triclinic Bi2FeTiO6 in P1; r2SCAN+U; magnetic moment per atom 0.00 μ_B/atom
monoclinic Sr6GaRu2O12 in C2/m; DFT-r2SCAN; magnetic moment per atom 0.24 μ_B/atom
tetragonal Ba2YCu3O6; DFT-r2SCAN; magnetic moment per atom 0.00 μ_B/atom
triclinic Cs3MnO3 in P-1; r2SCAN+U; magnetic moment per atom 0.00 μ_B/atom